Calculated properties

Within r2SCAN+rVV10, a loss peak (mostly the O-H stretch of OH bonded to Hf; the higher in wavenumber of 2 such) in the infrared difference spectrum (after less before, reacting groups only, field normal to the surface, 20 cm-1 line width) of the step Hf-O-H* + TiCl4 → Hf-O-TiCl3* + HCl (earlier: HfCl4 binds at O-H and loses Cl as HCl, then H2O replaces the grafted group's Cl with OH, releasing HCl (three times)) on SiO2(101) (α-cristobalite, 4.9 single silanols/nm²) (simulation cell of 1.6 nm²) (remark: such values missed their lab check in r2SCAN+rVV10; the product may have lower forms) is found to have a harmonic wavenumber of 3928 cm-1.
Within HSE06-D3(BJ)//r2SCAN+rVV10, the reaction Sn* + 4 F* + H2O(g) → Sn vacancy + SnF3(OH)(g) + HF(g) at a top Sn atom (originally bonded to 6 F) on SnF4(001) (1.65 nm² cell) (remark: r2SCAN+rVV10 missed its lab check on which materials etch) is found to have an overall reaction energy per removed atom of 4.22 eV.
Zr-doped InP (F-43m, 6.1×10²⁰ cm⁻³, 3.12% of In sites substituted) (periodic array of neutral dopants, undoped r2SCAN+rVV10 lattice, site symmetry -42m, no SOC) was studied in LAK on r2SCAN geometries (remark: not checked against measurements; another form is close in energy, and other methods may prefer it; one dopant per cell can't show mixed charge states), where its free-carrier-to-dopant ratio n_free/N_dop (carriers in host bands) equals 0.00.
the gas-phase dissociation Ni(CO)2(NCMe) → Ni(CO)2 + MeCN (NCMe: acetonitrile) was studied in CCSD(T)//ωB97X-D3(BJ) (remark: not checked against measurements; some of this molecule's thresholds have a large triples correction), where its bond dissociation energy (BDE) at 0 K equals 1.11 eV.
the gas-phase ligand-exchange TS for TaBr5 + GeH4 → TaHBr4 + GeH3Br (reaction path with 2S+1 = 1) was studied in ωB97X-D3(BJ), where its interatomic distance R(Ta-Br) of the cleaving bond equals 2.66 Å, its breaking-bond Ta-Br MBO equals 0.65, its interatomic distance R(Ge-H) of the cleaving bond equals 1.82 Å, its breaking-bond Ge-H MBO equals 0.32, its r_Ta–H (forming bond) equals 1.82 Å and its Mayer bond index for the forming Ta-H bond equals 0.55.
MeCp-precovered Ir(111) (1.9 ligands/nm²) with adsorbed CH2 (A = 1.61 nm²) was studied in optB88-vdW//rev-vdW-DF2 (remark: the same calculation in rev-vdW-DF2 missed its lab check on clean surfaces; an adsorbed state may be short-lived; the clean surface's cell may differ in width), where its change in adsorbate binding energy from the clean surface (positive = weakened, negative = strengthened) equals 0.08 eV.
cleavage of the Mn(SiH3)(CO)4–CO bond in gas-phase Mn(SiH3)(CO)5 was studied in PBE0-D3(BJ)//ωB97X-D3(BJ) (remark: not checked against measurements), where its bond dissociation energy (BDE) at 0 K equals 1.96 eV.
diffusion of the interstitial N in bulk tetragonal MoSi2 was studied in r2SCAN+rVV10 (remark: the same calculation in r2SCAN missed its lab check), where its migration barrier Em equals 1.03 eV.
H loss from SiH2Cl2* to give SiHCl2* and H* on the Si-terminated (111) facet of CoSi2 already carrying 9.0 Cl adatoms per nm² (A = 1.12 nm²) was studied in RPBE//rev-vdW-DF2 (remark: not checked against measurements; the surface itself rearranges; may include a further rebuilding of the surface), where its surface reaction energy ΔE, each adsorbate in its own cell equals 2.54 eV.
Within DD-PBE0 on HSE06 geometries, an O vacancy in GaInO4Zn [#10] (Ga and Zn ordered in rows, charge +1, spin 1/2, on the O site with 3 In and 1 Zn at a mean 2.12 Å, about Cs symmetry, nucleus: In with 5 O at 2.12 to 2.22 Å, 3.42 Å from the atom with the most spin, mean of 2 alike) (remark: this charge is never the stable one; the isotropic part lacks core polarization) is found to have a ¹¹⁵In isotropic hyperfine constant of 798 MHz and a ¹¹⁵In anisotropic HF coupling A_aniso (A∥ = A_iso + 2A_aniso) of 25.4 MHz.
CoSi [#198] (B20 structure, (001)[110] shear, other stresses relaxed) was studied in r2SCAN meta-GGA (remark: this method missed its lab check; the crystal gives way abruptly), where its ideal shear strength (first maximum of the true stress) equals 23.4 GPa.
Within LC-ωPBE-D3(BJ)/SMD//B3LYP-D4, peroxyacetic acid/HF oxidation of the Si-H bond in the SiGe cluster model Si(GeH3)3-H, in water (3 extra explicit H2O, preassociated etchant at 1 mol/L, concerted oxidation) (remark: this method missed its lab check; the change with temperature is unreliable) is found to have a log₁₀(k_TST/s⁻¹) per bond (80 °C, [preassociated etchant] = 1 M) of -11.7.
An added Zr atom in SiZr [#63] (on a Si site, having kicked out the Si atom) was studied in PBEsol + defect scattering theory (remark: not checked against measurements; may not be converged with the cell's size; less reliable, as a host atom has left its site), where its isotropic average of the dilute-limit defect resistivity per at.% equals 69.9 μΩ cm per at.%.
V_O near the SiO2/Si(110) interface (5.0 Å into the amorphous SiO2 from interface 1, total charge 0, reaction: Si-Si + H2 → Si-H + H-Si) was studied in r2SCAN meta-GGA (remark: one path at one site in one model; only H's modes are counted; not checked against measurements), where its ΔZPE of the forward barrier for H equals 0.034 eV, its zero-point energy contribution to the forward reaction barrier for deuterium equals 0.024 eV, its ΔZPE of the reverse barrier with hydrogen equals -0.115 eV, its ΔE_ZPE,rev (D) equals -0.081 eV, its ZPE(final state) − ZPE(initial state), H isotope equals 0.148 eV and its difference in zero-point energy between products and reactants, with deuterium equals 0.105 eV.
the exchange reaction MoH2Cl2(g) + BH3(g) → MoH3Cl(g) + BH2Cl(g) was studied in PW6B95-D3(BJ)//ωB97X-D3(BJ) (remark: not checked against measurements; the saddle lies below the separated products), where its enthalpy barrier at 298 K with respect to the free reactants on the triplet potential energy surface equals -37.6 kJ/mol.
A Ga atom (bonded to 4 O; 3.43 Å from the defect) at interstitial H (charge -1; as H on metal; nearest metals Ga at 1.5 Å, Zn at 2.3 Å, Ga at 3.1 Å, Ga at 3.2 Å and Ga at 3.2 Å) in amorphous In-Ga-Zn oxide (In:Ga:Zn = 1:2:1) was studied in r2SCAN meta-GGA (remark: such values missed their lab check; a learned potential made the glass; usually not the lowest form at this charge), where its ⁷¹Ga NMR quadrupolar coupling parameter C_Q equals 14.2 MHz and its quadrupole asymmetry parameter η equals 0.56.
one H atom in Nb(110) (substitutional site, top surface layer) (including vacancy formation, with H sitting at the side of the vacancy) was studied in r2SCAN+rVV10 on rescaled rev-vdW-DF2 geometries (remark: the same calculation in rev-vdW-DF2 missed its lab check on pure metals; metastable, as the impurity lies lower away from the site), where its replacement energy of Nb by H, with ½ H2(g) as the H source and solid Nb as the Nb reservoir equals 0.55 eV and its energy of the impurity at this site relative to the same kind of site 4.6 Å deep (negative means more stable here) equals -1.50 eV.
Within HSE06 hybrid DFT, N_O near the a-HfO2/a-InGaZn4O7 interface (a-HfO2 side, 0.7 Å from interface 2, site with 3 Hf nearest neighbors) (remark: one site in one model; shallow levels aren't counted; the defect moves or rebonds away from this site; includes a wider rearrangement of the stack; a more oxidized form may be more stable; its depth differs with its charge) is found to have an energetically favored charge state with the Fermi level at the top of the valence band of amorphous InGaZn4O7 of 5 e and a q(EF = E_CBM), a-InGaZn4O7 of -1 e.
Ge on La's site in hexagonal La2O3 [P-3m1] (net spin 1 μB at charge -2 and 0 μB at charge -3) was studied in HSE06 hybrid DFT (remark: one charge is never the lowest (negative U); it has rearranged away from the named sites), where its offset ΔQ of the potential energy curve minima for charge states -2 and -3 equals 3.64 amu^½ Å and its largest atomic displacement between the -2 and -3 charge states equals 0.19 Å.
The reaction O-SnMe(NMe2)2* + H2O → O-SnMe(NMe2)(OH)* + HNMe2 (co-reactant's ligand exchange; following O-H* + SnMe(NMe2)3 → O-SnMe(NMe2)2* + HNMe2; the grafted Sn is bonded to one O of the surface) on hydroxylated (111) surface of bixbyite-type In2O3, bearing 3.4 bridging OH groups per square nanometre (surface supercell of 1.78 nm²) was studied in transition-state theory on ωB97M-V//r2SCAN+rVV10 (remark: r2SCAN+rVV10 missed its lab check on barriers; the barrier may be largely the molecule's release from another site), where its log₁₀ of the rate of crossing the barrier from the gas, per free site, in s⁻¹, at p = 1 Torr and T = 100 °C equals 3.0, its log₁₀ of the rate of crossing the barrier from the gas, per free site, in s⁻¹, at p = 1 Torr and T = 200 °C equals 2.6, its log₁₀ of the rate of crossing the barrier from the gas, per free site, in s⁻¹, at p = 1 Torr and T = 300 °C equals 2.4, its log₁₀ of the rate of crossing the barrier from the gas, per free site, in s⁻¹, at p = 1 Torr and T = 400 °C equals 2.2, its log10 k_ads→TS (k in s⁻¹) at 100 °C equals 4.0 and its log10 k_ads→TS (k in s⁻¹) at 200 °C equals 5.9.
Within HSE06 + transition-state theory with r2SCAN prefactors, interstitial H in amorphous In-Sn-Zn oxide (In:Sn:Zn = 3:1:2) (145-atom sample no. 3) (remark: a learned potential made the glass; the activation energy is too high, to judge by measurements on In-Ga-Zn oxides) is found to have a log10(D [cm²/s]) (q = +1, T = 100 °C) of -16.4, a log10(D [cm²/s]) (q = +1, T = 200 °C) of -13.2, a log10(D [cm²/s]) (q = +1, T = 300 °C) of -11.1 and a log10(D [cm²/s]) (q = +1, T = 400 °C) of -9.7.
the reactant complex of the gas-phase ligand exchange MoO2(acac)2 + AlCl3 → MoO2(acac)Cl + Al(acac)Cl2 (singlet; acac: acetylacetonate) was studied in ωB97X-V, where its separation of the aluminum and oxygen atoms between which the reaction forms a bond equals 3.37 Å and its Mayer bond order of the Al–O bond formed in the reaction equals 0.00.
An In atom (with a share of the trapped electrons; neighbours O at 2.16, 2.18, 2.27 and 2.38 Å; nearest metal Zn at 2.67 Å; 1.72 Å from the defect) at an O vacancy with one H 2.6 Å away (charge -1; as H on metal; the missing O was bonded to 2 In and 1 Zn; the metals nearest to the vacant site are Zn at 1.7 Å, In at 1.7 Å, In at 1.9 Å, In at 3.2 Å and Zn at 3.7 Å) in a-InZnO (In:Zn = 1:2) was studied in HSE06 on r2SCAN geometries (remark: such values missed their lab check, which had only other elements; a learned potential made the glass; metals trap two of the electrons, and in HSE06 such forms are almost never as stable as charge +1), where its C_Q (e²qQ/h) of ¹¹⁵In equals -224 MHz and its quadrupole asymmetry parameter η equals 0.17.
Within r2SCAN+rVV10, the reaction GeCl4(g) + H* → GeCl3* + HCl(g) (exchange with a surface group; the two bonds swap partners) at a surface Ge atom on H-covered Ge(001)-2×1 (2.56 nm² cell) (remark: not checked against measurements) is found to have a reaction energy after desorption of the gaseous product, relative to the separated reactants of -0.46 eV.
H on O's site (1.2 Å outside the electrode's outer plane that the polarization points away from; nearest its centre are H at 0.0 Å, Ti at 2.0 Å and Ti at 2.0 Å) in a stack of o-phase Hf0.5Zr0.5O2 MIM stack (TiN(111) electrodes, O excess of 5.6 atoms nm⁻²) was studied in PBEsol on r2SCAN geometries (remark: atoms' shifts narrowly missed their lab check; one small model of the interface; the oxide has a head-to-head domain wall), where its initial-state contribution to the defect-induced Ti 2p binding-energy shift ΔEB, averaged over 2 atoms at a distance of 2.0 Å from the defect center equals -0.32 eV, its defect-induced initial-state ΔEB(Ti 2p) for one atom at a distance of 2.3 Å from the defect center equals -0.32 eV, its defect-induced initial-state ΔEB(Zr 3d) for one atom at a distance of 2.3 Å from the defect center equals -0.11 eV, its defect-induced initial-state ΔEB(N 1s) for one atom at a distance of 2.8 Å from the defect center equals 0.01 eV, its initial-state contribution to the defect-induced N 1s binding-energy shift ΔEB, averaged over 2 atoms at a distance of 2.9 Å from the defect center equals -0.04 eV and its defect-induced initial-state ΔEB(O 1s) for one atom at a distance of 2.9 Å from the defect center equals 0.11 eV.
A Zn atom (bonded to 4 O at 1.96 to 2.16 Å) in a-GaZnO (Ga:Zn = 1:5) (no defects, quench #6) was studied in r2SCAN with semicore states (remark: such values missed their lab check; a learned potential made the glass), where its nuclear quadrupole coupling constant C_Q of ⁶⁷Zn equals 19.0 MHz.
Within TASK on r2SCAN geometries, Zn-doped GaP (F-43m, 3.9×10²⁰ cm⁻³, 1.56% of Ga sites substituted) (periodically doped with neutral impurities, r2SCAN cell parameters from before doping, excluding SOC) (remark: not checked against measurements) is found to have an εv − εF for the undoped host with a jellium background at matched hole concentration of 0.145 eV.
the Ge(SiH3)3-H cluster modelling SiGe, with its Ge-H bond oxidized by H2O2 + F⁻ in aqueous solution (3 extra explicit H2O, preassociated etchant at 1 mol/L, concerted oxidation) was studied in ωB97M-V/SMD//B3LYP-D4 (remark: this method missed its lab check; B3LYP-D4 and ωB97M-V disagree, so the saddle may be misplaced; probably too high, as this functional overestimates saddles with a long O-O bond; ωB97M-V's barriers for Ge and SiGe are far above those from measured etch rates), where its Gibbs free energy of activation ΔG‡ at 25 °C for the greatest climb from the reactants or any previously reached minimum equals 156.6 kJ/mol and its log₁₀(k_TST/s⁻¹) per bond (25 °C, [preassociated etchant] = 1 M) equals -14.6.
the P21/c monoclinic phase of HfO2 with Na dopants at 6.25% of cation sites and charge-neutralizing O vacancies at 4.69% of sites (zero pressure, one Hf30Na2O61 SQS) was studied in r2SCAN+rVV10, where its cell angle beta equals 99.2 ° and its average volume per cation equals 34.47 Å^3.
Mo interstitial in a-Al2SiO5 (ensemble mean over amorphous models, lowest-energy site in each) was studied in PBEsol on r2SCAN geometries (remark: not checked against measurements; a learned potential made the glass), where its E(3+/2+) - E_VBM equals 1.41 eV.
Within HISS, Si on Al's site next to interstitial H in α-Al2O3 [R-3c] (net spin 1 μB at charge +1 and 0 μB at charge 0, in a metastable form at charge 0) (remark: one charge is never the lowest (negative U); such values missed their lab check) is found to have an Eem^vert (e⁻ capture, initial q = +1) of 1.68 eV, a vertical photoionization energy for electron emission from charge state 0 of 7.00 eV, a vertical transition energy for radiative hole capture, initial charge state 0 of 2.45 eV and a Franck-Condon photoionization energy for hole release from charge +1 of 7.76 eV.
Within HSE06 hybrid DFT, a Sn dopant on a Hf site complexed with Cu in an interstitial position in m-HfO2 (charge +2, spin 1/2, about C1 symmetry, nucleus: Hf with 7 O at 2.04 to 2.23 Å and 1 Cu at 2.56 Å, 2.56 Å from the atom with the most spin) (remark: hardly checked against measurements for such a metal; the isotropic part lacks core polarization) is found to have a ¹⁷⁷Hf HFC principal value Aii (lowest in magnitude) of -4.91 MHz, a ¹⁷⁷Hf principal hyperfine coupling constant (middle by magnitude) of -5.27 MHz and a largest-magnitude principal value of the ¹⁷⁷Hf hyperfine tensor of -6.02 MHz.